crystal	space group	system	method	result
CrV4	R-3m, No. 166	-2% axial strain in the [0001] direction	r²SCAN	average strain perpendicular to the loading direction 0.844 %
MoTa2S2Se4	P3m1, No. 156	-	r2SCAN+D3(BJ)	calculated density 7.269 g/cm³; mean nearest-neighbour distance 2.531 angstrom; lattice constant a 3.357 angstrom; lattice parameter c 19.61 angstrom; average distance from the Mo site to its 6 nearest neighbors 2.450 angstrom
ordered Zr0.25Hf0.75N	Cmmm, No. 65	-	PBEsol	atomic volume 11 Å³ per atom
Zn2Ag3Cu3Ba8	P1, No. 1	-	r²SCAN	N(E) within ~0.4 eV of EF 0.761 states/eV per atom
AlRh3Ce2	R-3m, No. 166	-	WC	N(E) within ~0.2 eV of EF 1.529 states/eV per atom
L21 Co2MnGe	-	biaxial ε∥ = -3%, (001) plane	HSE06	atomic volume 11 Å³ per atom
Au4HfScSi2	Amm2, No. 38	biaxial ε∥ = -1.6%, (001) plane	PBEsol	N(E) within ~0.2 eV of EF 0.286 states/eV per atom; E_strain 7.241 meV per atom; mean biaxial stress (tension positive) -4.291 GPa
BaSi4O9	C2	-	r²SCAN	bulk modulus B 159 GPa
TaTe3Se	Ama2, No. 40	-	PBEsol	atomic volume 27 Å³ per atom
Pt4FeMn3	P2/m, No. 10	-	GAM	N(E) within ~0.2 eV of EF 0.602 states/eV per atom; spin polarization near the Fermi level -49.13 %; largest single-site spin moment (m_max) 3.921 μB
Rb2NaBi	P63/mmc	on the lattice of K2NaBi	LDA	G_Hill 10.39 GPa; E_Hill 26.80 GPa; elastic constant C11 36.19 GPa; elastic constant C12 13.74 GPa; elastic constant C13 11.68 GPa
ordered Hf0.25Zr0.75O2	P1, No. 1	-	PBEsol	atomic volume 11 Å³ per atom